## A15 niobium stannide (space group Pm-3n, #223), Si(Sn) defect, on 1 of 8 sublattice sites
DFT (PBEsol) results
substitution energy: -0.81 eV

## K2PbSSe (space group P-1), Sb substituting for Se, 1 in 6
GAM results
net spin moment of the cell: 1 μB
largest spin moment on one atom: 0.210 μB

## Mo2 Ru1 Ti2 (space group I4/mmm, #139), (110) slab, film 6.5 angstroms in thickness
WC results
work function: 4.17 eV

## Al1 Ge1 Y1 (space group I4/mmm, #139), Zn(Al) defect, on 1 of 10 sublattice sites
optB88-vdW results
density of states within about 0.4 eV of the Fermi level: 0.408 states/eV per atom

## Al7 As1 P2 Sb4 (space group R3m, #160), Si(Sb) defect (site 1 of 4), on 1 of 16 sublattice sites
hybrid DFT (HSE06) results
remark: doubtful: differences from other cells or methods may come from unequal k-meshes, smearings or other settings
calculated widest gap near the Fermi level: 0.949 eV

## As1 In7 Sb6 (space group Cm, #8), Cd(In) defect (site 7 of 7), on 1 of 21 sublattice sites
DFT (r2SCAN) results
lattice constant a: 7.946 Å
lattice constant b: 4.586 Å
lattice constant c: 26.39 Å
mean distance from the doped site to its 4 nearest neighbours: 2.763 Å
change in volume per atom: -0.250 %

## Mn1 Ni5 (space group P-62m, #189)
DFT (PBEsol) results
density of states within about 0.2 eV of the Fermi level: 1.432 states/eV per atom
spin polarisation near the Fermi level: -26.30 %
shear modulus (Hill average): 89.76 GPa
Young's modulus (Hill average): 234.3 GPa
elastic constant C11: 322.7 GPa
elastic constant C12: 142.2 GPa

## Cu2 Li1 P2 Y1 (space group P-3m1, #164), (10-10) slab, film 3.4 angstroms in thickness
BEEF-vdW results
remark: doubtful: it includes the strain energy of another functional's geometry
surface energy: 1.41 J/m²

## GeAs₂ (germanium diarsenide) (space group C2/m, #12)
hybrid DFT (HSE06) results
volume: 19.3 Å³ per atom

## CaAuAl (space group P4/nmm), Sn substituting for Al, 1 in 8
v2-sregTM results
density of states within about 0.4 eV of the Fermi level: 0.437 states/eV per atom

## C2 O1 Ti6 (space group P4₂/mnm, #136), (001) slab, film 18.3 angstroms in thickness
DFT (r2SCAN) results
mean distance to the nearest neighbour: 2.065 Å
distance between the film's outermost nuclei: 16.90 Å
shortest distance between two atoms: 1.935 Å

## FrLiAg2S2 (space group C2/m)
DFT (r2SCAN) results
volume: 32.4 Å³ per atom